First-principles data

We ran DFT (r2SCAN) on Ba1 Pt2 Y1 in P4/mmm and found that its states at Fermi level with spin-orbit coupling is 0.48 per eV per atom. We ran DFT (r2SCAN) on Sc2Pd4In3 in P-3m1 and found that its mean Bader basin volume (Sc) is 10.9 Å³, its mean Bader basin volume (Pd) is 20.8 Å³ and its mean Bader basin volume (In) is 19.2 Å³. We ran DFT (r2SCAN) on the 119Sn Mössbauer resonance in Sn1 Zr3 in Pm-3m and found that its isomer shift against CaSnO3 or SnO2 (Sn) is 1.46 mm/s and its quadrupole splitting (Sn) is 0.00 mm/s. We ran DFT (r2SCAN) on Au5 Y3 in P-62m and found that its interband ε2 (0.5 eV) is 118, its interband ε2 (0.75 eV) is 51, its interband ε2 (1 eV) is 42, its interband ε2 (1.25 eV) is 24, its interband ε2 (1.5 eV) is 14 and its interband ε2 (2 eV) is 8.8. When Fe1 S4 Zr2 in Cm is calculated with DFT (r2SCAN), the gap slope with pressure is 2.8 meV/GPa, the calculated gap slope with log volume is -0.19 eV, the calculated least direct gap slope with log volume is -0.19 eV, the log moment slope with log volume is 1.04 and the hydrostatic bulk modulus is 68.8 GPa. When KNa2BaFeTi3Si4O18 in P1 is calculated with r2SCAN+U shifted to the HSE06 gap, the refractive index at long wavelengths is 1.81, the electronic permittivity is 3.28, the refractive index at 589 nm is 1.85, the birefringence at long wavelengths is 0.079, the birefringence at 589 nm is 0.092 and the Abbe number is 30. When Hf6 Ni2 S1 in C2/m is calculated with DFT (r2SCAN), the mean interband ε2 from 800 to 2500 nm is 37. When Ba8 Bi10 O27 in R-3 is calculated with hybrid DFT (HSE06), the calculated band gap with spin-orbit coupling is 0.00 eV. We ran r2SCAN+rVV10 on Ac3 La1 Rb4 S8 in R-3m and found that its electron mass (in the ab plane) is 0.68 m_e and its electron mass (along c) is 0.72 m_e. When Ba1 Pd1 Pt2 in R-3m is calculated with DFT (r2SCAN), the unscreened plasma energy of free electrons is 2.70 eV, the least unscreened plasma energy over polarisations is 1.44 eV, the sunlight absorbed by an opaque piece is 44 %, the daylight through a 10 nm film is 21 %, the width of hyperbolic range is 0.00 eV and the mean interband ε2 from 800 to 2500 nm is 31. We ran DFT (r2SCAN) on Co1 Hf1 Mn1 Zr1 in P4mm and found that its electrons per atom (filled shells, Hf 5d) is 3.3, its band centre from the Fermi level (filled shells, Hf 5d) is -2.14 eV, its electrons per atom (filled shells, Zr 4d) is 3.2, its band centre from the Fermi level (filled shells, Zr 4d) is -2.06 eV, its electrons per atom (filled shells, Mn 3d) is 5.6 and its band centre from the Fermi level (filled shells, Mn 3d) is -2.45 eV. When In3 Mg1 Rh4 in I4/mmm is calculated with DFT (r2SCAN), the reflectance (450 nm) is 49 %, the reflectance (550 nm) is 53 %, the reflectance (633 nm) is 53 % and the reflectance (650 nm) is 53 %. When Al1 Fe2 Ga1 Mn2 W2 in P-4m2 is calculated with DFT (r2SCAN), the bulk modulus is 164 GPa. When Mn3 O6 W1 in R3 is calculated with r2SCAN+U, the magnetisation is 0.51 T. When Ca2 Li1 N4 Tc1 in Pmn21 is calculated with r2SCAN shifted to the HSE06 gap, the onset of direct absorption at 1 per μm is 3.40 eV, the calculated onset above band gap is 0.17 eV, the onset of direct absorption at 10 per μm is 3.43 eV, the direct absorption at 589 nm is 0.00 per μm and the efficiency of an ideal solar cell 0.5 μm thick by direct absorption is 1.6 %. When Co4 La3 Ni2 in C2/m is calculated with DFT (r2SCAN), the log moment slope with log volume is 1.01 and the hydrostatic bulk modulus is 84.1 GPa.